First-principles data

At the harmonic transition-state theory on r²SCAN+rVV10//rev-vdW-DF2 level, the reaction Zr(CH3)Cp2Cl* + H* → ZrCp2Cl* + CH4* on Al-terminated D023-ZrAl3(110) (remark: the same calculation in rev-vdW-DF2 missed its lab check on barriers; a lower minimum lies just before the saddle) shows a log10 of the forward rate constant in site⁻¹ s⁻¹ at 200 °C and unit coverages of 4.1, a log10 of the forward rate constant in site⁻¹ s⁻¹ at 300 °C and unit coverages of 5.5 and a log10 of the forward rate constant in site⁻¹ s⁻¹ at 400 °C and unit coverages of 6.5. According to harmonic transition-state theory on RPBE//rev-vdW-DF2, the reaction (CH3)2NNH2* → N(CH3)2* + NH2* on Ru(0001) precovered with 3.1 Me-amd per nm² (1.59 nm² cell, Me-amd: N,N'-dimethylacetamidinate) (remark: the barrier may be too high, as the path starts above the reactants' lowest state; may be too fast, as any rise to the separated fragments isn't counted; the reactant is unbound in this method, so this means little) has a log10(kf/s⁻¹) at 200 °C of -2.2, a log10(kf/s⁻¹) at 300 °C of 0.3 and a log10(kf/s⁻¹) at 400 °C of 2.1. According to harmonic transition-state theory on optB88-vdW//rev-vdW-DF2, the fragmentation of surface-bound Mo(NH3)(PF3)2 into surface-bound Mo(PF3)2 and NH3 on the (001) face of beta-Mo2N terminated by molybdenum and nitrogen (remark: the same calculation in rev-vdW-DF2 missed its lab check on barriers) has a log10(kf/s⁻¹) at 200 °C of 5.8, a log10(kf/s⁻¹) at 300 °C of 7.1 and a log10(kf/s⁻¹) at 400 °C of 8.1. According to harmonic transition-state theory on r²SCAN+rVV10//rev-vdW-DF2, the reaction CH2CCH* + O* → CHCCH* + OH* on the Rh(100) surface (remark: the same calculation in rev-vdW-DF2 missed its lab check on barriers) has a log10 of the forward rate constant in site⁻¹ s⁻¹ at 200 °C and unit coverages of 1.9, a log10 of the forward rate constant in site⁻¹ s⁻¹ at 300 °C and unit coverages of 3.7, a log10 of the forward rate constant in site⁻¹ s⁻¹ at 400 °C and unit coverages of 5.1 and a 300 °C reverse rate constant per site at unit coverages, log10(k/s⁻¹) of 4.9. According to harmonic transition-state theory on optB88-vdW//rev-vdW-DF2, the elementary step Si2H6* → SiH3SiH2* + H* on the Co/Si-terminated CoSi(100) surface precovered by 2.6 acac nm⁻² (1.56 nm² cell, acac: acetylacetonate) (remark: the same calculation in rev-vdW-DF2 missed its lab check on clean surfaces' barriers; the surface itself rearranges; the layer rearranges into a higher form than its reference, and a lower one may exist; it may split as it lands) has a log10(kf/s⁻¹) at 200 °C of 10.2, a log10(kf/s⁻¹) at 300 °C of 10.7 and a log10(kf/s⁻¹) at 400 °C of 11.1. According to harmonic transition-state theory on RPBE//rev-vdW-DF2, the reaction Al(CH3CH(CH2)CH3)2(acac)* → Al(CH3CH(CH2)CH3)(acac)* + CH3CH(CH2)CH3* on Al/Cu-terminated η2-CuAl(001) (axes b < c < a) (acac: acetylacetonate) has a log10(kf/s⁻¹) at 200 °C of 7.0, a log10(kf/s⁻¹) at 300 °C of 8.0, a log10(kf/s⁻¹) at 400 °C of 8.7, a 300 °C reverse rate constant per site at unit coverages, log10(k/s⁻¹) of 1.2 and a log₁₀ of the surface reaction probability per collision from the gas phase at 300 °C of -11.7. According to harmonic transition-state theory on RPBE//rev-vdW-DF2, decomposition of SiCl3OC(CH3)(CHC(CH3)(O))* into SiCl2OC(CH3)(CHC(CH3)(O))* and Cl* on the Ni/Si termination of NiSi(010) (b < a < c axis convention) (remark: a lower, chelated state may have been missed; may include a sideways shift of the top layer, which this method favours) has a log10(kf/s⁻¹) at 200 °C of 6.0, a log10(kf/s⁻¹) at 300 °C of 7.2 and a log10(kf/s⁻¹) at 400 °C of 8.0. At the harmonic transition-state theory on RPBE//rev-vdW-DF2 level, the reaction CHCHCHCHC* → CCHCHCHC* + H* on Si-terminated Mo5Si3(110) shows a log10(kf/s⁻¹) at 200 °C of 9.5, a log10(kf/s⁻¹) at 300 °C of 10.3, a log10(kf/s⁻¹) at 400 °C of 10.9 and a 300 °C reverse rate constant per site at unit coverages, log10(k/s⁻¹) of 8.4. According to harmonic transition-state theory on r²SCAN+rVV10//rev-vdW-DF2, the reaction Al(CH3)2(Cp)* → Al(CH3)2* + (Cp)* on Al-terminated θ-CuAl2(001) (remark: the same calculation in rev-vdW-DF2 missed its lab check on barriers; an adsorbate's ring lies on the surface, and has nearly left its metal; DFT didn't follow the whole path) has a log10(kf/s⁻¹) at 200 °C of 10.0, a log10(kf/s⁻¹) at 300 °C of 10.5 and a log10(kf/s⁻¹) at 400 °C of 10.8. At the harmonic transition-state theory on optB88-vdW//rev-vdW-DF2 level, the reaction Ir(acac)3* → Ir(CH3C(O)CC(CH3)O)(acac)2* + H* on Ir(211) precovered with 5.5 CO per nm² (1.82 nm² cell, acac: acetylacetonate) (remark: the same calculation in rev-vdW-DF2 missed its lab check on clean surfaces' barriers; may be too fast, as any rise to the separated fragments isn't counted) shows a log10(kf/s⁻¹) at 200 °C of 8.8, a log10(kf/s⁻¹) at 300 °C of 9.5 and a log10(kf/s⁻¹) at 400 °C of 10.1. At the harmonic transition-state theory on r²SCAN+rVV10//rev-vdW-DF2 level, the reaction CH3OH* → CH3O* + H* on Mo(321) precovered with 1.2 PhEt per nm² (1.67 nm² cell, PhEt: ethylbenzene) (remark: the same calculation in rev-vdW-DF2 missed its lab check on clean surfaces' barriers) shows a log10(kf/s⁻¹) at 200 °C of 11.9, a log10(kf/s⁻¹) at 300 °C of 12.1, a log10(kf/s⁻¹) at 400 °C of 12.3 and a 300 °C reverse rate constant per site at unit coverages, log10(k/s⁻¹) of -6.5. According to harmonic transition-state theory on RPBE//rev-vdW-DF2, the reaction SiCl* → Cl* + Si* on Si-terminated tetragonal WSi2(112) precovered with 12.1 O per nm² (A = 1.24 nm²) (remark: the surface itself rearranges; the layer rearranges into a higher form than its reference, and a lower one may exist; an adsorbed state may be short-lived; the barrier may be far too high, as the path may not begin at the reactant's lowest pose; the saddle has no imaginary mode on a rigid slab; may include a further rebuilding of the surface) has a log10(kf/s⁻¹) at 200 °C of 5.7, a log10(kf/s⁻¹) at 300 °C of 6.9 and a log10(kf/s⁻¹) at 400 °C of 7.7. At the harmonic transition-state theory on rev-vdW-DF2 level, SiBrCl2_ad → SiBrCl_ad + Cl_ad on the (010) facet of ScSi terminated by both Sc and Si (axis lengths c < a < b) (remark: this method missed its lab check on barriers; the barrier may be too low, as DFT didn't follow the whole path) shows a log10(kf/s⁻¹) at 200 °C of 11.6, a log10(kf/s⁻¹) at 300 °C of 11.8, a log10(kf/s⁻¹) at 400 °C of 11.9 and a 300 °C reverse rate constant per site at unit coverages, log10(k/s⁻¹) of 0.9. At the harmonic transition-state theory on r²SCAN+rVV10//rev-vdW-DF2 level, the reaction AlH(dmap)* → AlH* + dmap* on Al-terminated NiAl(100) (dmap: 1-dimethylamino-2-propoxide) (remark: the same calculation in rev-vdW-DF2 missed its lab check on barriers) shows a log10(kf/s⁻¹) at 200 °C of -3.0, a log10(kf/s⁻¹) at 300 °C of -0.2, a log10(kf/s⁻¹) at 400 °C of 1.8 and a 300 °C reverse rate constant per site at unit coverages, log10(k/s⁻¹) of -0.4. According to harmonic transition-state theory on rev-vdW-DF2, the reaction CH3C(C)C(C)CH2* → CH2C(C)C(C)CH2* + H* on Al/Ru-terminated RuAl(110) (remark: this method missed its lab check on barriers) has a log10(kf/s⁻¹) at 200 °C of 6.7, a log10(kf/s⁻¹) at 300 °C of 7.7, a log10(kf/s⁻¹) at 400 °C of 8.4 and a 300 °C reverse rate constant per site at unit coverages, log10(k/s⁻¹) of 5.7. According to harmonic transition-state theory on rev-vdW-DF2, the reaction HBr* → Br* + H* on Si-terminated HfSi(210) (axes b < c < a) (remark: this method missed its lab check on barriers; the saddle is mainly another motion than the bond's breaking) has a log10(kf/s⁻¹) at 200 °C of 12.9, a log10(kf/s⁻¹) at 300 °C of 12.9, a log10(kf/s⁻¹) at 400 °C of 12.9, a 300 °C reverse rate constant per site at unit coverages, log10(k/s⁻¹) of 0.5 and a log₁₀ of the surface reaction probability per collision from the gas phase at 300 °C of 0.0. According to harmonic transition-state theory on optB88-vdW//rev-vdW-DF2, the reaction SiH3N(CH3)2* → N(CH3)2* + SiH3* on Mo/Si-terminated tetragonal MoSi2(110) (remark: the same calculation in rev-vdW-DF2 missed its lab check on barriers) has a log10(kf/s⁻¹) at 200 °C of 5.0, a log10(kf/s⁻¹) at 300 °C of 6.3, a log10(kf/s⁻¹) at 400 °C of 7.2, a 300 °C reverse rate constant per site at unit coverages, log10(k/s⁻¹) of 6.5 and a log₁₀ of the surface reaction probability per collision from the gas phase at 300 °C of 0.0. According to harmonic transition-state theory on rev-vdW-DF2, Hf(NH)Br3* + H* → Hf(NH)Br2* + HBr* on HfN(100) (Hf/N termination) (remark: this method missed its lab check on barriers; close to its periodic image, so may depend on the cell's size; freeing the products takes more than this barrier; the path's real top is probably higher; probably too high; only an estimate, as no saddle converged; a reactant or product has no intact minimum) has a log10 of the forward rate constant in site⁻¹ s⁻¹ at 200 °C and unit coverages of -15.6, a log10 of the forward rate constant in site⁻¹ s⁻¹ at 300 °C and unit coverages of -10.3 and a log10 of the forward rate constant in site⁻¹ s⁻¹ at 400 °C and unit coverages of -6.6. According to harmonic transition-state theory on rev-vdW-DF2, the reaction Co(EtCp)2* → Co(cyclo[C(CHCH3)CHCHCHCH])(EtCp)* + H* on Si-terminated CoSi2(111) precovered with 4.0 CH3 per nm² (A = 1.49 nm²) (remark: this method missed its lab check on clean surfaces' barriers; includes a transfer of charge that depends on the cell, and is probably overstated; may be too fast, as any rise to the separated fragments isn't counted) has a log10(kf/s⁻¹) at 200 °C of 3.0, a log10(kf/s⁻¹) at 300 °C of 4.7 and a log10(kf/s⁻¹) at 400 °C of 6.0. At the harmonic transition-state theory on rev-vdW-DF2 level, the reaction Ti(CH3)2Cp2* → Ti(CH3)2(Cp)* + (Cp)* on Si-terminated C49-TiSi2(021) (axes a < c < b) (remark: this method missed its lab check on barriers; the path may rise further; the barrier may be far too high, as the path may not begin at the reactant's lowest pose; only an estimate, as no saddle converged) shows a log10(kf/s⁻¹) at 200 °C of -1.0, a log10(kf/s⁻¹) at 300 °C of 1.6, a log10(kf/s⁻¹) at 400 °C of 3.5, a 300 °C reverse rate constant per site at unit coverages, log10(k/s⁻¹) of 0.3 and a log₁₀ of the surface reaction probability per collision from the gas phase at 300 °C of -6.1. At the harmonic transition-state theory on r²SCAN+rVV10//rev-vdW-DF2 level, the reaction PH* → H* + P* on Pt(111) (remark: the same calculation in rev-vdW-DF2 missed its lab check on barriers; the saddle is mainly another motion than the bond's breaking) shows a log10(kf/s⁻¹) at 200 °C of 7.0, a log10(kf/s⁻¹) at 300 °C of 8.2, a log10(kf/s⁻¹) at 400 °C of 8.9 and a 300 °C reverse rate constant per site at unit coverages, log10(k/s⁻¹) of 3.7. At the harmonic transition-state theory on RPBE//rev-vdW-DF2 level, bond scission in SiH3N(CH3)2* to give N(CH3)2* and SiH3* on Si-terminated Mo3Si(110) with a pre-existing Br adlayer of 7.4 atoms per nm² (A = 1.35 nm²) (remark: may be too fast, as any rise to the separated fragments isn't counted; the reactant is unbound in this method, so this means little) shows a log10(kf/s⁻¹) at 200 °C of -41.4, a log10(kf/s⁻¹) at 300 °C of -32.6 and a log10(kf/s⁻¹) at 400 °C of -26.4. According to harmonic transition-state theory on r²SCAN+rVV10//rev-vdW-DF2, the elementary step Ni(CH2CHCH2)* + H* → Ni* + CH3CHCH2* on Ni2Al3(10-11) with Al termination (remark: the same calculation in rev-vdW-DF2 missed its lab check on barriers; the surface itself rearranges; the saddle is only one stage's, and another may be higher; DFT didn't follow the whole path) has a log10 of the forward rate constant in site⁻¹ s⁻¹ at 200 °C and unit coverages of -5.9, a log10 of the forward rate constant in site⁻¹ s⁻¹ at 300 °C and unit coverages of -2.7 and a log10 of the forward rate constant in site⁻¹ s⁻¹ at 400 °C and unit coverages of -0.5. According to harmonic transition-state theory on rev-vdW-DF2, bond scission in SiH3N(CH3)2* to give N(CH3)2* and SiH3* on Si-terminated NbSi2(10-12) with a pre-existing Nb adlayer of 16.9 atoms per nm² (A = 1.53 nm²) (remark: this method missed its lab check on clean surfaces' barriers; the surface itself rearranges; the layer rearranges into a lower form than its reference; an adsorbed state may be short-lived; it may split as it lands; counts from the reactant's rearranged layer; the layer is metastable; only an estimate, as no saddle converged; may be too fast, as any rise to the separated fragments isn't counted) has a log10(kf/s⁻¹) at 200 °C of 12.8, a log10(kf/s⁻¹) at 300 °C of 12.8 and a log10(kf/s⁻¹) at 400 °C of 12.8. At the harmonic transition-state theory on r²SCAN+rVV10//rev-vdW-DF2 level, Al(CH3)2Cl* → Al(CH3)Cl* + CH3* on Al3Ta(110) with Al termination and a CH3O precoverage of 8.6 per nm² (A = 1.4 nm²) (remark: the same calculation in rev-vdW-DF2 missed its lab check on clean surfaces' barriers; an adsorbed state may be short-lived; the layer has a lower arrangement that the search missed; the surface itself rearranges; the layer rearranges into a higher form than its reference, and a lower one may exist; may be too fast, as any rise to the separated fragments isn't counted) shows a log10(kf/s⁻¹) at 200 °C of -8.7, a log10(kf/s⁻¹) at 300 °C of -5.4 and a log10(kf/s⁻¹) at 400 °C of -3.1. According to harmonic transition-state theory on optB88-vdW//rev-vdW-DF2, the SiH4* → SiH3* + H* step on PtSi(011) with Si termination, axes b < a < c, and 10.1 F per nm² preadsorbed (A = 1.58 nm²) (remark: the same calculation in rev-vdW-DF2 missed its lab check on clean surfaces' barriers; the surface itself rearranges; the layer rearranges into a lower form than its reference; an adsorbed state may be short-lived; it may split as it lands; the layer has a lower arrangement that the search missed; counts from the reactant's rearranged layer; the top may be too high, as its layer is in a higher form than the reactant's; may include a further rebuilding of the surface; the barrier may be too low, as DFT didn't follow the whole path) has a log10(kf/s⁻¹) at 200 °C of -0.4, a log10(kf/s⁻¹) at 300 °C of 1.4 and a log10(kf/s⁻¹) at 400 °C of 2.7. According to harmonic transition-state theory on rev-vdW-DF2, the reaction OH* → H* + O* on Ru/Si-terminated CsCl-type RuSi(110) precovered with 12.3 Si per nm² (A = 0.97 nm²) (remark: this method missed its lab check on clean surfaces' barriers) has a log10(kf/s⁻¹) at 200 °C of 7.0, a log10(kf/s⁻¹) at 300 °C of 8.0, a log10(kf/s⁻¹) at 400 °C of 8.7 and a 300 °C reverse rate constant per site at unit coverages, log10(k/s⁻¹) of -2.8. At the harmonic transition-state theory on rev-vdW-DF2 level, *CH3CH(CH2)OH → *CH3C(CH2)OH + *H over W(110) (remark: this method missed its lab check on barriers) shows a log10(kf/s⁻¹) at 200 °C of 11.3, a log10(kf/s⁻¹) at 300 °C of 11.4, a log10(kf/s⁻¹) at 400 °C of 11.6 and a 300 °C reverse rate constant per site at unit coverages, log10(k/s⁻¹) of 4.7. According to harmonic transition-state theory on optB88-vdW//rev-vdW-DF2, NH* + O* → OH* + N* on an Si/Ti-terminated Ti5Si3(0001) slab (remark: the same calculation in rev-vdW-DF2 missed its lab check on barriers; the program warned about an electronic state; an adsorbed atom has sunk below the surface; a much lower path may exist) has a log10 of the forward rate constant in site⁻¹ s⁻¹ at 200 °C and unit coverages of -23.2, a log10 of the forward rate constant in site⁻¹ s⁻¹ at 300 °C and unit coverages of -17.0, a log10 of the forward rate constant in site⁻¹ s⁻¹ at 400 °C and unit coverages of -12.5 and a 300 °C reverse rate constant per site at unit coverages, log10(k/s⁻¹) of -19.2. According to harmonic transition-state theory on rev-vdW-DF2, the reaction AlH(CH3)2* → AlH(CH3)* + CH3* on the Al/Co termination of CoAl(110) precovered by CH2CHCH2 at 3.3 per nm² (A = 0.91 nm²) (remark: this method missed its lab check on clean surfaces' barriers; the saddle has no imaginary mode on a rigid slab; the barrier may be too low, as DFT didn't follow the whole path) has a log10(kf/s⁻¹) at 200 °C of 0.7, a log10(kf/s⁻¹) at 300 °C of 2.7, a log10(kf/s⁻¹) at 400 °C of 4.2, a 300 °C reverse rate constant per site at unit coverages, log10(k/s⁻¹) of -4.2 and a decadic logarithm of the reactive sticking coefficient at 300 °C in the absence of blocking by the layer of 0.0. At the harmonic transition-state theory on r²SCAN+rVV10//rev-vdW-DF2 level, Ta(CH3O)4(NH)* + H* → Ta(CH3O)3(NH)* + CH3OH* on the N-terminated ε-TaN(10-11) surface (remark: the same calculation in rev-vdW-DF2 missed its lab check on barriers; only an estimate, as no saddle converged) shows a log10 of the forward rate constant in site⁻¹ s⁻¹ at 200 °C and unit coverages of 1.1, a log10 of the forward rate constant in site⁻¹ s⁻¹ at 300 °C and unit coverages of 3.7, a log10 of the forward rate constant in site⁻¹ s⁻¹ at 400 °C and unit coverages of 5.5 and a 300 °C reverse rate constant per site at unit coverages, log10(k/s⁻¹) of 9.2.